DFT results

Calculations on δ′-Ti2N (I41/amd) (+1% biaxial strain in the (100) plane) with GGA-PBEsol yield a density of states within about 0.2 eV of the Fermi level of 0.410 states/eV per atom, an energy relative to the unstrained cell of 2.879 meV/atom and a mean in-plane stress, positive in tension of 3.840 GPa. In experiments on PdTe2 (CdI2 type, P-3m1) at ambient pressure, the melting point is 740 °C. With r²SCAN, we obtain for PdTe2 (P-3m1) (at 6 GPa) a density of states within about 0.2 eV of the Fermi level of 0.439 states/eV per atom, a mean Fermi velocity of 7.346 10⁵ m/s and a melting point of 1156 K. Calculations on Ni₅Pd₂ (C2/m) (FM spin arrangement) with r²SCAN yield a density of states within about 0.2 eV of the Fermi level of 1.251 states/eV per atom, a spin polarisation near the Fermi level of -81.46 % and a largest spin moment on one atom of 0.837 μB. With PBE+U+D3, we obtain for Au₂MgO₄Si (P3̄m1) a density of states within about 0.2 eV of the Fermi level of 0.680 states/eV per atom. With GGA-PBE, we obtain for GeSn (I4̄m2) (at 4 GPa) a density of states within about 0.2 eV of the Fermi level of 0.401 states/eV per atom and a mean Fermi velocity of 13.03 10⁵ m/s. Calculations on MoSi2-type AlAu₂ with GGA-PBEsol yield a density of states within about 0.2 eV of the Fermi level of 0.240 states/eV per atom, a mean Fermi velocity of 11.54 10⁵ m/s, a Drude plasma energy (mean over directions) of 7.443 eV, a Drude plasma energy (in the basal plane) of 7.909 eV, a Drude plasma energy (along c) of 6.410 eV and a resistivity times mean free path, ρλ (mean over directions) of 10.93 10⁻¹⁶ Ω m². Calculations on Fe4CoNi2 (R-3m) with AM05 yield a density of states within about 0.2 eV of the Fermi level of 1.239 states/eV per atom, a spin polarisation near the Fermi level of -74.87 % and a largest spin moment on one atom of 2.749 μB. With GGA-PBEsol, we obtain for AlGaNSb (Pmm2) a density of states within about 0.2 eV of the Fermi level of 0.309 states/eV per atom and a mean Fermi velocity of 7.316 10⁵ m/s. With GGA-PBE, we obtain for Cu₄Ga₄IrNi (P4mm) a density of states within about 0.2 eV of the Fermi level of 0.421 states/eV per atom. Calculations on CeNi₄Si (Cmmm) (+1.5% (001) biaxial strain, out-of-plane dimension fixed) with GGA-PBE (remark: doubtful) yield a density of states within about 0.2 eV of the Fermi level of 1.098 states/eV per atom. Calculations on BrHg₂P (R3m) with PBE+D3(BJ) yield a density of states within about 0.2 eV of the Fermi level of 0.129 states/eV per atom. Calculations on VWN (P4/nmm) with GGA-PBEsol yield a density of states within about 0.2 eV of the Fermi level of 0.440 states/eV per atom, a Drude plasma energy (mean over directions) of 6.375 eV, a Drude plasma energy (in the basal plane) of 7.604 eV, a Drude plasma energy (along c) of 2.501 eV, a resistivity times mean free path, ρλ (mean over directions) of 8.316 10⁻¹⁶ Ω m² and a resistivity times mean free path, ρλ (in the basal plane) of 5.877 10⁻¹⁶ Ω m². Calculations on MnP-type NiSi (Pnma) (+1% biaxial strain in the (001) plane) with GGA-PBEsol yield a density of states within about 0.2 eV of the Fermi level of 0.245 states/eV per atom, an energy relative to the unstrained cell of 2.557 meV/atom and a mean in-plane stress, positive in tension of 3.186 GPa. Calculations on hafnium monosilicide (HfSi) (Cmmm) with PW91 yield a density of states within about 0.2 eV of the Fermi level of 0.472 states/eV per atom and a mean Fermi velocity of 5.062 10⁵ m/s. With r²SCAN, we obtain for AuCoNbY (Amm2) (at 3 GPa) a density of states within about 0.2 eV of the Fermi level of 0.459 states/eV per atom and a mean Fermi velocity of 3.835 10⁵ m/s. With LAK, we obtain for Ta2Ru3Ni3 (Pmmm) a density of states within about 0.2 eV of the Fermi level of 0.823 states/eV per atom.